Computed values

Within DD-RSH-CAM, a Li interstitial defect in cubic Sc2O3 is found to have a nearest-neighbor Li-O distance (charge state +1) of 1.76 Å and a nearest-neighbor Li-O distance (charge state 0) of 1.76 Å.
A Li dopant on a Mg site in rock-salt MgO was studied in DD-RSH-CAM, where its nearest-neighbor Li-O distance (charge state +1) equals 1.90 Å, its displacement of Li from the lattice site in charge state +1 equals 0.33 Å, its nearest-neighbor Li-O distance (charge state 0) equals 1.93 Å, its displacement of Li from the lattice site in charge state 0 equals 0.24 Å, its nearest-neighbor Li-O distance (charge state -1) equals 2.15 Å and its displacement of Li from the lattice site in charge state -1 equals 0.02 Å.
A Li interstitial defect in ceria (CeO2) was studied in HSE06 (remark: this charge state isn't settled), where its nearest-neighbor Li-O distance (charge state 0) equals 2.31 Å.
Within HSE06, a Li dopant on an In site in ZnInGaO4 (No. 160) (remark: this charge state isn't settled) is found to have a nearest-neighbor Li-O distance (charge state +2) of 1.84 Å, a displacement of Li from the lattice site in charge state +2 of 0.79 Å, a nearest-neighbor Li-O distance (charge state +1) of 1.89 Å, a displacement of Li from the lattice site in charge state +1 of 0.58 Å, a nearest-neighbor Li-O distance (charge state -1) of 2.00 Å and a displacement of Li from the lattice site in charge state -1 of 0.29 Å.
Within r²SCAN, interstitial Li in WO3 (P21/c) is found to have a nearest-neighbor Li-O distance (charge state +1) of 2.09 Å.
A Li interstitial defect in quartz-type GeO2 was studied in HSE06, where its nearest-neighbor Li-O distance (charge state +1) equals 1.96 Å.
Within DD-RSH-CAM, a Li interstitial defect in anatase TiO2 (No. 141) is found to have a nearest-neighbor Li-O distance (charge state +1) of 1.87 Å.
Interstitial Li in ZrO2 (P42/nmc) was studied in HSE06, where its nearest-neighbor Li-O distance (charge state +1) equals 1.91 Å and its nearest-neighbor Li-O distance (charge state 0) equals 1.95 Å.
Within HSE06, a Li interstitial defect in Cu2O (No. 224) is found to have a nearest-neighbor Li-O distance (charge state +1) of 2.09 Å and a nearest-neighbor Li-O distance (charge state 0) of 2.06 Å.
Within DD-RSH-CAM, a Li dopant on a Hf site in HfO2 (No. 29) is found to have a nearest-neighbor Li-O distance (charge state -3) of 2.00 Å and a displacement of Li from the lattice site in charge state -3 of 0.33 Å.
Within DD-RSH-CAM, a Li interstitial defect in HfZrO4 (No. 2) (chemically ordered alloy) is found to have a nearest-neighbor Li-O distance (charge state +1) of 1.78 Å and a nearest-neighbor Li-O distance (charge state 0) of 1.82 Å.
A Li interstitial defect in α-TeO2 was studied in r²SCAN, where its nearest-neighbor Li-O distance (charge state +1) equals 1.85 Å.
A Li dopant on a Si site in quartz (SiO2) (No. 154) was studied in HSE06 (remark: this charge state isn't settled), where its nearest-neighbor Li-O distance (charge state +3) equals 1.96 Å, its displacement of Li from the lattice site in charge state +3 equals 2.40 Å, its nearest-neighbor Li-O distance (charge state +2) equals 1.76 Å, its displacement of Li from the lattice site in charge state +2 equals 2.09 Å, its nearest-neighbor Li-O distance (charge state 0) equals 1.80 Å and its displacement of Li from the lattice site in charge state 0 equals 1.52 Å.
A Li interstitial defect in bromellite (BeO) was studied in r²SCAN (remark: this charge state isn't settled), where its nearest-neighbor Li-O distance (charge state 0) equals 1.79 Å.